Computed values

According to GGA-PBEsol, MgZnO$_2$ [P-4m2] (under 12 GPa pressure) has a lowest zone-center optical phonon frequency (negative if imaginary) of 175.5 1/cm, an average ε$_∞$ of 3.701, a long-wavelength refractive index n$_∞$ averaged over polarisation directions of 1.924 and a linear birefringence (e-ray index minus o-ray index) of -0.023.
At the GGA-PBEsol level, LiGaTe2 [R3m] shows a density of 4.731 g/cc, an average nearest-neighbour interatomic distance of 2.589 Å, a unit-cell parameter a of 4.340 Å, a unit-cell parameter c of 21.42 Å and a mean bond length between the Ga site and its 4 nearest neighbours of 2.692 Å.
At the SevenNet-l3i5 (machine-learned potential) level, ZrTa$_3$Si$_8$ [Cm] shows a lowest zone-center optical phonon frequency (negative if imaginary) of 52.52 1/cm.
According to PW91, RhCu$_2$Al$_6$ [I4/mmm] (under 3 GPa pressure) has a mean density of states in a window of roughly ±0.2 eV centred on E$_F$ of 0.345 states/eV per atom.
According to r²SCAN, MoTa$_2$VO$_8$ [Cm] ((001)-plane biaxial strain: -1%) has a magnetic moment per atom of 0.25 Bohr magnetons per atom.
At the MACE-MPA-0 (machine-learned potential) level, Mo$_2$CoNiSi$_2$ [R-3m] ((0001)-plane biaxial strain: +1%) (remark: doubtful: it relaxed to a cell whose proportions differ from the given one's by over 8%) shows a volume of 14.4 Å3/atom.
At the r²SCAN level, Zr2CN [R-3m] shows a mean density of states in a window of roughly ±0.2 eV centred on E$_F$ of 0.241 states/eV per atom and a Fermi-surface average of v$_F$ of 8.503 10⁵ m/s.
According to GGA-PBE, LiBeSb [P6$_3$/mmc] has a compression modulus of 38 GPa.
According to DFT-LDA, Zn$_2$SSe [P3m1] ((0001)-plane biaxial strain: +1.5%) has a static dielectric constant of 9.5.
According to r²SCAN+rVV10, ScYO$_3$ [R32] (remark: doubtful: it includes the strain energy of another functional's geometry) has a formation energy from the elements of -3.90 eV atom⁻¹.
At the GFN1-xTB (tight binding) level, Cu [Fm-3m] (+1.6% biaxial strain in the (001) plane) shows a strain energy of 0.447 meV atom⁻¹ and an average in-plane stress (tensile positive) of 0.505 GPa.
At the PET-OMat-S (machine-learned potential) level, Cd6S3SeTe2 [P3m1] shows a formation energy from the elements of -0.55 eV atom⁻¹.
At the GGA-PBE level, Zn$_2$SnGeO$_6$ [R3] ((0001)-plane biaxial strain: -2%) shows a strain energy of 10.77 meV atom⁻¹ and an average in-plane stress (tensile positive) of -7.762 GPa.
According to GGA-PBE, W$_2$MoO$_9$ [P4/mmm] (under 3 GPa pressure) has a volume of 13.9 Å3/atom.
According to GGA-PBEsol, lanthanum oxyselenide [P-3m1] has a harmonic average of the effective mass of holes over crystal directions of 0.953 m₀.
According to GGA-PBEsol, LaAgZnAs$_2$ [P3m1] has a volume of 22.0 Å3/atom.
According to PW91, PbSe [Cmcm] (remark: doubtful: it includes the strain energy of another functional's geometry) has a formation energy from the elements of -0.52 eV atom⁻¹. In experiments on PbSe (Fm-3m), the formation enthalpy is -98.5 kJ/mol (298.15 K).
According to r²SCAN, YLuAl2O6 [P-3m1] ((10-10) in-plane biaxial strain of +1%) has a conduction-band effective mass of 0.39 m₀.
According to revPBE, Sc$_5$GaN$_6$ [P-6m2] has a calculated E$_g$ of 1.06 eV.
According to GGA-PBE, PdCo$_3$ [R-3m] has a formation energy from the elements of 0.09 eV atom⁻¹.
According to r²SCAN, Ti$_3$Al$_3$C$_5$ [P6$_3$/mmc] has a formation energy from the elements of -0.65 eV atom⁻¹.
According to GGA-PBE, MoW$_2$GeSi$_5$ [Cm] has a formation energy from the elements of -0.28 eV atom⁻¹.
According to r²SCAN, GeSi$_5$N$_8$ [Pm] ((100)-plane biaxial strain: -3.6%) has a strain energy of 44.60 meV atom⁻¹ and an average in-plane stress (tensile positive) of -19.21 GPa.
According to GGA-PBEsol, AgTlS2 [I-4m2] has a volume of 21.3 Å3/atom.
At the MACE-MPA-0 (machine-learned potential) level, Hf$_5$GaSn$_3$ [P6$_3$/mcm] shows a volume of 20.8 Å3/atom.
At the GGA-PBEsol level, Zr2GeSi3 [C2] shows a density of 5.671 g/cc, an average nearest-neighbour interatomic distance of 2.662 Å, a unit-cell parameter a of 5.107 Å, a length of lattice vector b of 8.671 Å, a unit-cell parameter c of 5.163 Å and a conventional unit-cell parameter β of 119.6 deg.
At the r²SCAN+rVV10 level, ZnGeS2 [P4/nmm] (2 GPa) shows a unit-cell parameter a of 4.576 Å, a unit-cell parameter c of 8.135 Å, a density of 3.940 g/cc, an average nearest-neighbour interatomic distance of 2.424 Å and a mean bond length between the Ge site and its 5 nearest neighbours of 2.475 Å.
At the PET-OMat-S (machine-learned potential) level, HfZrCrN3 [P3m1] (-0.75% uniaxial strain along [1-100]) shows a volume of 10.8 Å3/atom.
At the GGA-PBE level, beta-Si3N4 [P63/m] (started as P63) shows a calculated min. direct gap of 4.446 eV. In the lab, Si3N4 (γ, spinel, Fd-3m) shows a band gap of 5.05 eV (direct).
According to DFT-LDA, YAg$_4$In [F-43m] ((001)-plane biaxial strain: -0.5%) has a volume of 18.7 Å3/atom.
At the MEAM (force field) level, osbornite (titanium mononitride) ((110)-plane biaxial strain: -1.5%) shows a strain energy of 8.455 meV atom⁻¹ and an average in-plane stress (tensile positive) of -9.655 GPa.
According to PBE0@PBE, LuGaO3 [P63/mmc] (-2.4% uniaxial strain along [1-100]) has a calculated min. direct gap of 5.573 eV.